| crystal | space group | case | theory | remark | result |
|---|---|---|---|---|---|
| Ag1 In1 O8 S2 | No. 12 | Ag self-interstitial, in the growth regime where the defect forms most readily | r2SCAN with HSE06 band edges | - | formation energy with Fermi level in mid gap 1.43 eV |
| Ca1 Ge1 O3 | No. 2 | substitutional N impurity at the O site, 2i, frac. coords. 0.2 0.98 0.38, growth conditions minimizing the defect's E_form | r2SCAN with HSE06 band edges | further charges may be stable | formation energy with Fermi level in mid gap 2.45 eV |
| O7 S1 Te2 | No. 31 | H interstitial | r2SCAN+rVV10 with HSE06 band edges | - | zero phonon line (hole capture at charge -1) 3.22 eV; relaxation energy (hole capture at charge -1) 1.53 eV; mean phonon energy (hole capture at charge -1) 101 meV; classical barrier to nonradiative capture (hole capture at charge -1) 0.47 eV; emission peak if radiative (hole capture at charge -1) 1.70 eV; emission width at 300 K (hole capture at charge -1) 0.95 eV |
| As4 Cd1 Ga4 Se1 | No. 160 | substitutional F impurity at the Se site | r2SCAN with HSE06 band edges | further charges may be stable | transition level above valence band (+1/-1) 0.69 eV; transition level below conduction band (+1/-1) 0.42 eV |
| spinel ZnGa2O4 | - | O vacancy | r2SCAN with HSE06 band edges | further charges may be stable | emission width at 300 K (hole capture at charge 0) 0.64 eV |
| Cd2 Hg2 Se5 Zn1 (001) | No. 119 | outermost layer half a plane of Hg, subsurface Se and Hg, from the bulk band edges | r2SCAN+rVV10 | - | electron affinity 5.09 eV |
| CoSb2-type RhP2 (100) | - | outermost layer P, subsurface Rh, from the bulk band edges | hybrid DFT (HSE06) | - | electron affinity 4.64 eV |
| C4 Ca1 Mg3 O12 | No. 155 | Ca vacancy | r2SCAN with HSE06 band edges | further charges may be stable | unpaired electrons (charge -1) 1; unpaired electrons (charge -2) 0.00 |
| Al1 Ge1 Mn1 (001) | No. 62 | outermost layer Al, subsurface Ge | DFT (r2SCAN) | - | tensile surface stress averaged over directions 1.0 N/m |
| Ag2 S3 Si1 (100) | No. 14 | outermost layer Ag, subsurface S, from the bulk band edges | DFT (r2SCAN) | - | ionization energy 5.73 eV |
| B4 La1 Os4 (100) | No. 86 | outermost layer B, subsurface B and Os | DFT (r2SCAN) | - | outer atoms move out from slab middle (B) -0.35 Å |
| B2 O16 Pt1 S4 (-111) | No. 2 | outermost layer O (out of BO), subsurface O, B (out of BO) and 4 O | r2SCAN+rVV10 | - | surface energy 0.31 J/m² |
| Al1 In1 N2 | No. 33 | antisite N on the Al sublattice | r2SCAN with HSE06 band edges | - | zero phonon line (electron capture at charge +2) 1.83 eV; relaxation energy (electron capture at charge +2) 1.95 eV; mean phonon energy (electron capture at charge +2) 13 meV; lower bound on the Huang Rhys factor (electron capture at charge +2) 145.6; classical barrier to nonradiative capture (electron capture at charge +2) 0.00 eV |
| C18H32CdN6O8 | No. 5 | O vacancy, 4c site (0.04, 0.62, 0.17) | r2SCAN+rVV10 with HSE06 band edges | - | transition level above valence band (+2/+1) 0.39 eV; transition level below conduction band (+2/+1) 5.89 eV; transition level above valence band (+1/0) 1.94 eV; transition level below conduction band (+1/0) 4.34 eV; transition level above valence band (0/-1) 5.58 eV; transition level below conduction band (0/-1) 0.70 eV |
| As1 Bi2 S2 | No. 12 | substitutional O impurity at the S site, 4i, frac. coords. 0.33 0 0.42, growth conditions minimizing the defect's E_form | r2SCAN+rVV10 with HSE06 band edges | - | formation energy with Fermi level at valence band top (charge 0) 0.62 eV; formation energy with Fermi level at valence band top (charge -1) 1.60 eV; formation energy with Fermi level at valence band top (charge -2) 2.54 eV |
| Bi2Te2Se0.133S0.867 | No. 166 | statistically disordered mixed crystal | r2SCAN+rVV10 | - | mean nearest neighbour distances (Bi–Se) 3.07 Å; mean nearest neighbour distances (Bi–S) 3.01 Å |
| Ba1 O7 Sr1 Ta2 (100) | No. 71 | outermost layer Ba1 O7 Sr1 Ta2, subsurface Ba1 O7 Sr1 Ta2, from the bulk band edges | DFT (r2SCAN) | - | electron affinity 2.76 eV |
| Cd1 Te2 Zn1 | No. 156 | antisite Te on the Cd sublattice, in the growth regime where the defect forms most readily | r2SCAN+rVV10 with HSE06 band edges | further charges may be stable | formation energy with Fermi level in mid gap 1.55 eV |
| HfO2 | Pca21 | vacancy of Hf next to interstitial H | DFT (r2SCAN) | - | metastable transition level above valence band (-1/-2) 0.92 eV; metastable transition level above valence band (-2/-3) 0.71 eV |
| La2Zn2O5 | Pnma | La on Zn's site, site 4c at 0.04 0.25 0.95, in the growth that favours it most | r2SCAN with HSE06 band edges | - | formation energy with Fermi level at valence band top (charge +1) 0.19 eV; formation energy with Fermi level at valence band top (charge -1) 6.38 eV |
| In3GaP4 | P-43m | P vacancy, in the growth that favours it most | r2SCAN with HSE06 band edges | further charges may be stable | formation energy with Fermi level at valence band top (charge +3) 1.03 eV; formation energy with Fermi level at valence band top (charge +2) 1.29 eV; formation energy with Fermi level at valence band top (charge +1) 1.23 eV; formation energy with Fermi level at valence band top (charge 0) 2.33 eV; formation energy with Fermi level at valence band top (charge -1) 3.39 eV; formation energy with Fermi level at valence band top (charge -2) 5.20 eV |
| zincblende GaAs | - | complex formed by a substitutional S impurity at the As site and a substitutional S impurity at the As site | DFT (r2SCAN) | - | binding energy (positive if they attract) (S_As(+1) + S_As(+1) → S_As–S_As(+2)) -0.28 eV |
| Sr2ScGaS5 | Cmc21 | N on S's site, site 4a at 0 0.05 0.64 | r2SCAN with HSE06 band edges | - | unpaired electrons (charge 0) 1; unpaired electrons (charge -1) 0.00 |
| Er1 La1 S3 (001) | No. 11 | outermost layer La, subsurface S, from the bulk band edges | DFT (r2SCAN) | 4f levels left out | ionization energy 4.73 eV |
| Hf3 S8 Sn2 (100) | No. 12 | outermost layer Sn, subsurface 4 S, from the bulk band edges | hybrid DFT (HSE06) | - | electron affinity 3.94 eV |
| Na2CuCrF7 | Pnma | (110) surface, ending in half a plane of F over F, F, 2 F, 2 F, Na4Cu2Cr2, 2 F, 2 F, F, F and 2 F, from the bulk band edges | r2SCAN+U | - | ionization energy 6.70 eV |
| LaTiSbO6 | P312 | (2-1-12) surface, ending in O over 2 O, from the bulk band edges | DFT (r2SCAN) | - | ionization energy 7.59 eV |
| H8 K1 N3 (100) | No. 20 | outermost layer half a plane of K, subsurface 2 H, from the bulk band edges | r2SCAN+rVV10 | - | ionization energy 3.24 eV |
| Ca2V3O8 | C2/m | (100) surface, ending in Ca over 4 O | r2SCAN+U | - | tensile surface stress averaged over directions -1.1 N/m |
| LaTa3O9 | C2/m | interstitial Ta | r2SCAN with HSE06 band edges | further charges may be stable | unpaired electrons (charge +5) 0.00; unpaired electrons (charge +4) 1 |
| pyrochlore Sc2Si2O7 | No. 227 | substitutional Al impurity at the Si site, in the growth regime where the defect forms most readily | r2SCAN with HSE06 band edges | further charges may be stable | formation energy with Fermi level in mid gap -0.41 eV |
| Ba1 S4 W1 (001) | No. 14 | outermost layer S, subsurface S and S | r2SCAN+rVV10 | - | tensile surface stress averaged over directions 0.5 N/m |